First-principles data

* a-HfO<sub>2</sub> with a surface OH coverage of 6.7 per nm², reaction HfCl4 → HfCl3* + Cl* at a full inhibitor layer of butyl(dimethylamino)dimethylsilane (bound by SiMe2(nBu)(NMe2) + H* → SiC6H15* + C2H7N; 2.5 per nm²), less one molecule per cell,, in-plane cell area 1.19 nm²: HSE06-D3(BJ)//r2SCAN+rVV10 (remark: not checked against measurements; one patch of a glass that a learned potential made) reaction energy with the products still adsorbed, referenced to the separated reactants -1.40 eV